DFT results

Crystal, Symmetry, System, Functional, Remark, Result, lab value
A15 Nb3Pt, -, "neutral point defect Nb_Pt, 32-atom cell, Nb-rich", DFT (PBE), doubtful: it includes the strain energy of another functional's geometry, E_f 0.08 eV, -
monoclinic SnSTe, Pm, -, PBE+D3(BJ), -, V/N 26.4 Å3/atom, -
wurtzite cadmium(II) oxide, -, "(10-10) surface, 15.5 Å film", DFT (PBE), -, theoretical minimum direct energy gap 0.223 eV, "bulk CdO (rocksalt, Fm-3m): smallest direct gap = 2.35 eV (direct optical gap)"
In2CTe, R3m, "(11-20) surface, 6.0 Å film", PBE+D3(BJ), -, VBM depth below vacuum 4.63 eV, -
monoclinic W2NbS4Se2, Cm, "atomically thin sheet, 2 layers", PBE+D3(BJ), -, cleavage energy 0.60 J/m2, -
orthorhombic ZnGeCS, I2_12_12_1, "point defect Sb_S, 1 in 8", SevenNet-l3i5 (machine-learned potential), -, substitutional energy 2.07 eV, -
trigonal TiSn2S3Se3, P3m1, "point defect Sb_Sn (site 2 of 2), 1 in 8", PBE+D3(BJ), "doubtful: the moment doesn't fit the electron count, so bands are partly filled on this k-mesh", total spin magnetic moment of the cell 0.556 Bohr magnetons; largest single-site spin moment (m_max) 0.067 Bohr magnetons, -
Zn5SSe2Te2, R3m, "(11-20) surface, 6.1 Å film", DFT (PBEsol), -, VBM depth below vacuum 5.50 eV, -
cubic Ni2ZnCu, Fm-3m, "(110) surface, 6.0 Å film", DFT (PBEsol), -, average nearest-neighbor distance 2.404 Å; film thickness measured between the outermost atomic centers 4.113 Å; shortest interatomic distance d_min 2.370 Å, -
ZnGeN2, R3m, "Sb substituting for Ge, 1 in 7", DFT-LDA, "doubtful: the k-mesh, or the interpolation on it, may be too coarse", total spin magnetic moment of the cell 0.000 Bohr magnetons; largest single-site spin moment (m_max) 0.000 Bohr magnetons, -
Ni2AgSn, Fm-3m, -, optB88-vdW, -, theoretical bandgap 0.00 eV, -
orthorhombic HfZrTiN3, Imm2, "(010) surface, 4.5 Å film", r2SCAN+rVV10, -, work function 2.88 eV, -
trigonal Cd5ZnS2Se4, P3m1, -, PBE0@PBE, -, theoretical maximum bandgap in the neighbourhood of the Fermi energy 2.220 eV; theoretical gap between the highest occupied and lowest unoccupied levels 2.220 eV, -
Al2BN3, -, atomically thin sheet, PBE+D4, -, electron affinity χ 1.91 eV, -
monoclinic ordered Si0.5Ge0.5, C2/c, "(001) surface, 13.9 Å film, hydrogen-capped", DFT (PBE), -, electron affinity χ 3.74 eV, -
Ru3Pt, Pm-3m, -, PET-OMAD-S (machine-learned potential), -, V/N 13.7 Å3/atom, -